DFT results

- defect chalcopyrite ZnGa2Te4: HSE calculated VBM–CBM gap 1.89 eV; vs experiment: band gap 1.35 eV (defect chalcopyrite, 298 K)